Calculated properties

Calculations on Co2PtNi (P4/mmm) with EAM (force field) yield a bulk modulus B of 198 GPa.

Calculations on TaPt2SSe5 (#156) with BEEF-vdW (remark: doubtful: it relaxed to a cell whose proportions differ from the given one's by over 8%) yield a DOS within ~0.2 eV of EF of 0.242 states/eV per atom.

With HSE06+D3(BJ), we obtain for C2H7ClN4O5 (#14) (at 6 GPa) a calculated minimum direct energy gap of 6.509 eV.

With TPSSh, we obtain for C16H24F4CuN2 (C2) a calculated E_gap of 3.35 eV.

With DFT (PBEsol), we obtain for In2SSe2 (#109) (at 2 GPa) a threshold energy for strong absorption (10 per micrometer) of 2.499 eV, a R(589 nm) of 24.31 %, a n at 589 nm of 2.930, an extinction coefficient k at 589 nm of 0.200, a n at 193 nm of 1.600 and an extinction coefficient k at 193 nm of 1.999.

With MACE-MPA-0 (machine-learned potential), we obtain for CoAg2 (#139) a ΔHf of 0.34 eV atom⁻¹.

Calculations on ordered Al0.5Ga0.5S (#8) with DFT-LDA yield a hole effective mass (harmonic mean over directions) of 0.601 m0.

With MACE-MPA-0+D3(BJ) (machine-learned potential), we obtain for Ga3SbSe2Te4 (#6) (remark: doubtful: it relaxed to a cell whose proportions differ from the given one's by over 8%) a volume of 26.2 A^3/atom.

Calculations on ordered GeSe0.25Te0.75 (#6) with evGW0@r²SCAN yield a calculated E_gap of 0.23 eV.

With MS2, we obtain for h-BN (P63/mmc) (-4.5% biaxial strain in the (0001) plane, other dimensions held) a calculated E_gap of 4.35 eV. When unstrained BN (hexagonal, P63/mmc) is measured, the band gap is 6.5 eV (approximate value).

With TASK, we obtain for Ti3S2Se2Te2 (P3m1) a calculated E_gap of 0.00 eV.

Calculations on MgMoF6 (#148) with DFT (PBEsol) yield a total magnetic moment per atom of 0.25 Bohr magnetons per atom.

With DFT-LDA, we obtain for Sc5CoGa4 (#123) (-1% biaxial strain in the (001) plane) a total magnetic moment per atom of 0.04 Bohr magnetons per atom.

Calculations on Cu2SnTe3 (#44) (+1.5% biaxial strain in the (010) plane) with r²SCAN+SOC yield a volume of 29.3 A^3/atom.

With LAK, we obtain for Ta2Ti3C2N3 (#156) (remark: doubtful: it includes the strain energy of another functional's geometry) a ΔHf of -0.91 eV atom⁻¹.

Calculations on Sr2ZnGa (#160) with r2SCAN meta-GGA yield a DOS within ~0.2 eV of EF of 0.884 states/eV per atom and a ⟨vF⟩ of 3.329 10⁵ m/s.

With HSE06 hybrid DFT, we obtain for La4PtPS2 (#10) a volume of 26.6 A^3/atom.

With HSE06 hybrid DFT, we obtain for CrTaF6 (#123) (P4/mmm order with 67% unlike pairs) a largest single-site spin moment (m_max) of 3.720 μ_B.

Calculations on titanium monosulfide (#187) with PET-OMat-S (machine-learned potential) yield a G_Hill of 104.2 GPa, a polycrystalline Young's modulus (Hill) of 249.8 GPa, an elastic stiffness coefficient c11 of 224.5 GPa, an elastic stiffness coefficient c12 of 74.85 GPa, an elastic stiffness coefficient c13 of 82.96 GPa and an elastic stiffness coefficient c33 of 333.0 GPa.

With DFT (PBEsol), we obtain for Y3Co2Pb3 (#12) (on the lattice of Y3Co2Sn3) a calculated E_gap of 0.00 eV.

Calculations on Y3Sc3AsTe5 (#8) with WC yield a DOS within ~0.4 eV of EF of 0.536 states/eV per atom.

Calculations on Co2Ag2CuIr (#12) with DFT (PBEsol) yield a DOS within ~0.4 eV of EF of 0.957 states/eV per atom, a degree of spin polarisation around EF of -53.63 % and a largest single-site spin moment (m_max) of 1.851 μ_B.

With r2SCAN meta-GGA, we obtain for SrTlO6I (P312) (-1% uniaxial strain along [1-100]) a volume of 15.3 A^3/atom.

With r2SCAN meta-GGA, we obtain for YCu2BiO2Se2 (#35) (Cmm2 order) a ΔE relative to the P4mm configuration of 3.965 meV/atom.